Simulation summary

DFT-PBEsol predicts that pseudomorphic V on W(110) (remark: the same calculation in r2SCAN+rVV10 missed its lab check on wetting) has an energy per atom to add monolayer 1 from the unstrained bulk metal (negative if it wets) of -0.32 eV, an energy per atom to add monolayer 2 from the unstrained bulk metal of -0.09 eV, an energy per atom to add monolayer 3 from the unstrained bulk metal of 0.00 eV, a change in surface energy from the first monolayer, against the bulk metal of -0.72 J/m² and an energy per atom to bury the first monolayer under the substrate's top layer of 0.03 eV.

DFT-PBEsol gives a pseudomorphic Cu overlayer on Au(110) (remark: the same calculation in r2SCAN+rVV10 missed its lab check on wetting; a form with a torn or sheared substrate is lower) an energy per atom to add monolayer 1 from the unstrained bulk metal (negative if it wets) of 0.15 eV, a change in surface energy from the first monolayer, against the bulk metal of 0.20 J/m², a binding energy per atom of the first monolayer against free atoms (positive if bound) of 3.93 eV and an energy per atom to bury the first monolayer under the substrate's top layer of -0.01 eV.